First-principles data

At the r²SCAN level, HfN₆Ta₄W [P3, #143] shows a shear modulus of 189 GPa and a Young's modulus of 474 GPa.

According to r²SCAN+D4, As₂GeSe₂Te₂ [R-3m, #166] has a shear modulus of 25 GPa and a Young's modulus of 62 GPa.

According to r²SCAN+rVV10, CdInSbTe₂Zn [Pmn2₁, #31] has a density of 5.72 g/cm³, an energy above competing phases of 17 meV/atom and a cohesive energy of 2.64 eV/atom.

According to Eliashberg theory (on r²SCAN's linear response, with PBEsol's spin-orbit correction), Nb7Bi [Im-3m] (spin-orbit: if heavy) has a superconducting temperature by isotropic Eliashberg theory of 1.2 K, a superconducting temperature by anisotropic Eliashberg theory in r2SCAN, with any correction for spin-orbit coupling of 1.3 K, an electron-phonon coupling λ of 0.50, a logarithmic mean energy of the phonons that couple in r2SCAN, with any correction for spin-orbit coupling of 16.7 meV, a Sommerfeld coefficient γ in r2SCAN, with any correction for spin-orbit coupling of 19.48 mJ/(mol K²) and a London penetration depth without defects in r2SCAN, with any correction for spin-orbit coupling of 51 nm.